Task: estimate the PBE0@PBE result for B2 IK(110) surface (15.4 Å film).
Answer: calculated Eg 4.68 eV
In experiments on bulk IK (Fm-3m), the band gap is 6.3 eV.